DFT results

formula  symmetry  case  method  remark  result  observed
ZrS2  R-3m, No. 166  sheet, layer count 3  DFT-LDA  -  electron band mass 0.41 m₀  -
Zn3Pd2  R-3m, No. 166  Hg_Zn (next to 6 Pd and 8 Zn), 1 out of 21  r²SCAN  -  substitutional energy 1.0 eV  -
Ni2AsSe2  P6_3/mmc, No. 194  sheet, 1L nanosheet  SCAN+rVV10  doubtful: it includes the strain energy of another functional's geometry  heat of formation -0.3 eV per atom  -
BiCuCa  -  (110) film, ~9 Å thick, outermost Ca replaced by Sr  DFT-LDA  doubtful: so small a gap may close between the k-points  computed E_gap 0.0 eV  -
Ta2Sr2O7(110)  C2/m, No. 12  t_film = 5.6 Å  HSE  -  computed direct band gap 5.271 eV  bulk Ta2Sr2O7 (Cmcm): band gap 4.6 eV (powder)
NiCu3Se4  P-43m, No. 215  -  MACE-MPA-0 (machine-learned potential)  -  Hill-averaged Poisson ratio 0.271; longitudinal wave velocity of the polycrystalline aggregate 2.921 km/s; transverse wave speed c_T in a polycrystalline solid 1.637 km/s; Debye temperature derived from elastic moduli 194.5 K  -
SnPb2CaTe4  P2/m, No. 10  -  r²SCAN  doubtful  hole eff. mass (directional harmonic avg.) 0.093 m₀  -
Ba3SrO8  Immm  -  PBEsol+D3  -  electron band mass 0.58 m₀  -